Simulation summary

| compound | system | functional | remark | Eth (thermochemical, 0 K) [eV] |
|---|---|---|---|---|
| MnCl⁺ formation from gas-phase MnOCl (e⁻ + MnOCl → MnCl⁺ + O + 2e⁻) | - | PBE0-D3(BJ)//ωB97X-D3(BJ) | not checked against measurements | 11.80 |
| gas-phase dissociative ionization e⁻ + SiEt(OMe)2 → SiEt(OMe)⁺ + OCH3 + 2 e⁻ | - | B2GP-PLYP-D3(BJ)//ωB97X-D3(BJ) | not checked against measurements | 11.03 |
| the gas-phase dissociative electron attachment e⁻ + ZrF2(OH) → ZrF(OH) + F⁻ | - | CCSD(T)//ωB97X-D3(BJ) | not checked against measurements; a ground state's spin is unsure | 3.65 |
| the gas-phase dissociative electron attachment e⁻ + SeMe(SMe) → SeMe + SMe⁻ | - | ωB97M-V//ωB97X-D3(BJ) | not checked against measurements | 0.54 |
| RuBr₂⁺ formation from gas-phase RuClBr₂ (e⁻ + RuClBr₂ → RuBr₂⁺ + Cl + 2e⁻) | - | r²SCAN-D4//ωB97X-D3(BJ) | not checked against measurements; a ground state's spin is unsure | 11.92 |
| the gas-phase dissociative electron attachment e⁻ + Zn(OH)2 → Zn(OH) + OH⁻ | - | r²SCAN-D4//ωB97X-D3(BJ) | not checked against measurements | 2.47 |
| SnCl + H⁻ channel of DEA to gaseous SnHCl | - | CCSD(T)//ωB97X-D3(BJ) | not checked against measurements | 1.80 |
| gas-phase dissociative ionization e⁻ + Ga(SiMe3)Cl2 → GaCl2⁺ + SiMe3 + 2 e⁻ | - | r²SCAN-D4//ωB97X-D3(BJ) | not checked against measurements | 11.24 |
| gas-phase dissociative electron attachment e⁻ + CNMe → CH2NC⁻ + H | parent molecule: methyl isocyanide | CCSD(T)//ωB97X-D3(BJ) | not checked against measurements | 2.96 |
| gas-phase electron-impact dissociative ionization RuBr₂(CO)₂ + e⁻ → Br⁺ + RuBr(CO)₂ + 2e⁻ | - | CCSD(T)//ωB97X-D3(BJ) | not checked against measurements | 14.12 |
| gas-phase dissociative ionization e⁻ + MoCl(PMe3)2 → Mo(PMe3)2⁺ + Cl + 2 e⁻ | - | r²SCAN-D4//ωB97X-D3(BJ) | not checked against measurements | 8.93 |
| gas-phase dissociative electron attachment e⁻ + 1,3-C4F6 → CF2CFCFCF⁻ + F | parent molecule: hexafluoro-1,3-butadiene | r²SCAN-D4//ωB97X-D3(BJ) | not checked against measurements | 2.92 |
| gas-phase electron-impact dissociative ionization MoO₂ClI + e⁻ → Cl⁺ + MoO₂I + 2e⁻ | - | PBE0-D3(BJ)//ωB97X-D3(BJ) | not checked against measurements | 17.20 |
| MoO⁺ formation from gas-phase MoOBr (e⁻ + MoOBr → MoO⁺ + Br + 2e⁻) | - | CCSD(T)//ωB97X-D3(BJ) | not checked against measurements; some of this molecule's thresholds have a large triples correction; a ground state's spin is unsure | 11.54 |
| gas-phase electron-impact dissociative ionization ScHCl₂ + e⁻ → Cl⁺ + ScHCl + 2e⁻ | - | B2GP-PLYP-D3(BJ)//ωB97X-D3(BJ) | not checked against measurements | 18.14 |
| gas-phase dissociative ionization e⁻ + SnH2(NMe2) → SnH2 + NMe2⁺ + 2 e⁻ | - | B2GP-PLYP-D3(BJ)//ωB97X-D3(BJ) | not checked against measurements; a ground state's spin is unsure; the ion is taken intact, though it has a lower isomer | 10.45 |
| gas-phase dissociative attachment (e + AlH(NH₃) → NH₃ + AlH⁻) | - | PBE0-D3(BJ)//ωB97X-D3(BJ) | not checked against measurements | 0.26 |
| the gas-phase dissociative ionization e⁻ + TiCl(NMe2)2 → Ti(NMe2)2⁺ + Cl + 2 e⁻ | - | PBE0-D3(BJ)//ωB97X-D3(BJ) | not checked against measurements | 10.78 |
| gas-phase dissociative ionization e⁻ + AlMe(OSiH3) → Al(OSiH3) + CH3⁺ + 2 e⁻ | - | B2GP-PLYP-D3(BJ)//ωB97X-D3(BJ) | not checked against measurements | 11.13 |
| the gas-phase dissociative ionization e⁻ + InF3(CO) → InF3 + CO⁺ + 2 e⁻ | - | B2GP-PLYP-D3(BJ)//ωB97X-D3(BJ) | not checked against measurements | 14.55 |
| Ag(PH₃)⁺ formation from gas-phase AgCl(PH₃) (e⁻ + AgCl(PH₃) → Ag(PH₃)⁺ + Cl + 2e⁻) | - | CCSD(T)//ωB97X-D3(BJ) | not checked against measurements | 10.16 |
| gas-phase electron-impact dissociative ionization MoH₂F₃ + e⁻ → H⁺ + MoHF₃ + 2e⁻ | - | r²SCAN-D4//ωB97X-D3(BJ) | not checked against measurements | 15.40 |
| LaBr₂ + Br⁻ channel of DEA to gaseous LaBr₃ | - | PBE0-D3(BJ)//ωB97X-D3(BJ) | not checked against measurements | 1.37 |
| the gas-phase dissociative electron attachment e⁻ + ZrO → Zr + O⁻ | - | B2GP-PLYP-D3(BJ)//ωB97X-D3(BJ) | not checked against measurements; a ground state's spin is unsure; an atom's spin-orbit lowering may be too small | 6.47 |
| the gas-phase dissociative ionization e⁻ + Hf(NH2)4 → Hf(NH2)3 + NH2⁺ + 2 e⁻ | - | ωB97M-V//ωB97X-D3(BJ) | not checked against measurements | 15.73 |
| gas-phase ion-pair dissociation e⁻ + GeF₃(OH) → GeF₂(OH)⁺ + F⁻ + e⁻ | - | B2GP-PLYP-D3(BJ)//ωB97X-D3(BJ) | not checked against measurements | 11.18 |
| gas-phase dissociative electron attachment e⁻ + ZnEt(NEt2) → Zn(NEt2)⁻ + C2H5 | - | B2GP-PLYP-D3(BJ)//ωB97X-D3(BJ) | not checked against measurements | 1.69 |
| the gas-phase dissociative electron attachment e⁻ + BaCl2 → BaCl + Cl⁻ | - | B2GP-PLYP-D3(BJ)//ωB97X-D3(BJ) | not checked against measurements | 1.35 |
| gas-phase ion-pair formation e⁻ + allyl → C2H3⁺ + CH2⁻ + e⁻ | parent molecule: allyl radical | CCSD(T)//ωB97X-D3(BJ) | not checked against measurements | 13.24 |
| ionizing electron–InCl₂(PH₃) collision in the gas phase that yields the InCl₂ cation, a neutral PH₃ fragment and 2 free electrons | - | CCSD(T)//ωB97X-D3(BJ) | not checked against measurements | 8.55 |
| gas-phase negative ion formation via e⁻ + CFClBrI → CFClI⁻ + Br | - | r²SCAN-D4//ωB97X-D3(BJ) | not checked against measurements | 0.09 |
| gas-phase dissociative ionization e⁻ + SnH2(NMe2)2 → SnH2(NMe2) + NMe2⁺ + 2 e⁻ | - | B2GP-PLYP-D3(BJ)//ωB97X-D3(BJ) | not checked against measurements; a ground state's spin is unsure; the ion is taken intact, though it has a lower isomer | 11.29 |